DFT results

The reaction O-H* + HfCp(NMe2)3 → O-Hf(C5H5)(NMe2)2* + HNMe2 (HfCp(NMe2)3 = (cyclopentadienyl)tris(dimethylamido)hafnium) at a full inhibitor layer of isopropanol (bound by iPrOH + OH* → C3H7O* + H2O; 5.0 per nm²), less one molecule per cell, on amorphous HfO2 with 6.7 OH per nm² (1.19 nm² cell, gas at 10 Pa) was studied in transition-state theory on optB88-vdW//r2SCAN+rVV10 (remark: not checked against measurements; from a constrained structure, not a true saddle; one patch of a glass that a learned potential made; with estimated vibrations), where its log10 k_fwd (k_fwd in s⁻¹, adsorbed reactant) at 250 °C equals -32.9.

fcc-Rh(111)/Cl/fcc-Rh(111) with an interfacial Cl areal density of 3.6 nm⁻² (stacking from bottom to top, close-packed rows parallel, leads aligned) was studied in r2SCAN (remark: an idealized interface), where its average Bader charge per Cl atom in the interlayer equals -0.39 e and its minimum Cl-Rh internuclear distance equals 2.31 angstrom.